DFT results

Task: estimate the r²SCAN+rVV10 result for Cu1 Rb1 Se1 [Cmcm].
Answer: pressure dependence of the mean index of refraction d⟨n⟩/dP 39.58 10⁻³ per GPa, largest stress-optical coefficient 41.2 per TPa, maximum acousto-optic figure of merit M2 for longitudinal waves 84.65 10⁻¹⁵ s³/kg and maximum n⁷p²/(ρv) for Brillouin scattering 1330.7 10⁻⁹ m² s/kg

Task: estimate the r²SCAN+rVV10 result for defect chalcopyrite HgGa2Se4.
Answer: pressure dependence of the mean index of refraction d⟨n⟩/dP 11.98 10⁻³ per GPa, largest stress-optical coefficient 41.17 per TPa, maximum acousto-optic figure of merit M2 for longitudinal waves 19.4 10⁻¹⁵ s³/kg and maximum n⁷p²/(ρv) for Brillouin scattering 557.7 10⁻⁹ m² s/kg

Q: What does r²SCAN give for Ba2 Cl1 P1 [R-3m]?
A: The pressure dependence of the mean index of refraction d⟨n⟩/dP is 33.06 10⁻³ per GPa, the largest stress-optical coefficient is 16.52 per TPa, the maximum acousto-optic figure of merit M2 for longitudinal waves is 70.06 10⁻¹⁵ s³/kg and the maximum n⁷p²/(ρv) for Brillouin scattering is 1138.8 10⁻⁹ m² s/kg.

Q: What does r²SCAN+rVV10 give for B2 O3 [P41212]?
A: The pressure dependence of the mean index of refraction d⟨n⟩/dP is 11.67 10⁻³ per GPa, the maximum acousto-optic figure of merit M2 for longitudinal waves is 6.92 10⁻¹⁵ s³/kg and the maximum n⁷p²/(ρv) for Brillouin scattering is 207.3 10⁻⁹ m² s/kg.

Task: estimate the r²SCAN+rVV10 result for Ba1 Br2 F1 [C2/c].
Answer: pressure dependence of the mean index of refraction d⟨n⟩/dP 28.84 10⁻³ per GPa, largest stress-optical coefficient 36.68 per TPa, maximum acousto-optic figure of merit M2 for longitudinal waves 70.51 10⁻¹⁵ s³/kg and maximum n⁷p²/(ρv) for Brillouin scattering 1218 10⁻⁹ m² s/kg

Q: What does r²SCAN+rVV10 give for Br3 Cl3 Cs2 [Pmc21]?
A: The pressure dependence of the mean index of refraction d⟨n⟩/dP is 58.11 10⁻³ per GPa, the largest stress-optical coefficient is 140 per TPa, the maximum acousto-optic figure of merit M2 for longitudinal waves is 165.7 10⁻¹⁵ s³/kg and the maximum n⁷p²/(ρv) for Brillouin scattering is 1801.1 10⁻⁹ m² s/kg.

Q: What does GGA-PBE give for double perovskite Ba2ScSbO6?
A: The pressure dependence of the mean index of refraction d⟨n⟩/dP is -1.68 10⁻³ per GPa, the largest stress-optical coefficient is 3.13 per TPa, the maximum acousto-optic figure of merit M2 for longitudinal waves is 0.81 10⁻¹⁵ s³/kg and the maximum n⁷p²/(ρv) for Brillouin scattering is 21.4 10⁻⁹ m² s/kg.

Q: What does r²SCAN+rVV10 give for Ag1 Ca1 F1 Te1 [P4/nmm]?
A: The pressure dependence of the mean index of refraction d⟨n⟩/dP is 2.87 10⁻³ per GPa, the largest stress-optical coefficient is 16.95 per TPa, the maximum acousto-optic figure of merit M2 for longitudinal waves is 3.20 10⁻¹⁵ s³/kg and the maximum n⁷p²/(ρv) for Brillouin scattering is 141 10⁻⁹ m² s/kg.